Y2Ni3RuAs4 (P-4m2) / DFT-r2SCAN / yttrium electric field gradient (Vzz) 0.98 ×10²¹ V/m² / Y quadrupolar asymmetry parameter ηQ 0.07 / ruthenium electric field gradient (Vzz) -7.08 ×10²¹ V/m² / Ru quadrupolar asymmetry parameter ηQ 0.00 / magnitude of CQ(Ru) 78.8 MHz / highest pure quadrupole resonance frequency of ruthenium 23.6 MHz
La4SbSeS2 (#10) / r²SCAN+rVV10 / occupied Sb 5p band center relative to the Fermi level -2.38 eV / 4p orbital population per Se atom (occupied states) 4.5 / occupied Se 4p band center relative to the Fermi level -4.10 eV / 3p orbital population per S atom (occupied states) 4.5 / occupied S 3p band center relative to the Fermi level -4.64 eV
Sc3Se4 (#166) / r²SCAN+rVV10 / elastic constant C11 112 GPa / elastic constant C12 29.0 GPa / elastic constant C13 18.6 GPa / elastic constant C33 52.9 GPa / elastic constant C44 9.4 GPa / elastic constant C14 -0.3 GPa
La5YCo3 (#12) / DFT-r2SCAN / La-5d N(EF) per eV per La atom 0.72 / La-4f N(EF) per eV per La atom 0.069 / Y-4d N(EF) per eV per Y atom 0.60 / Co-3d N(EF) per eV per Co atom 0.26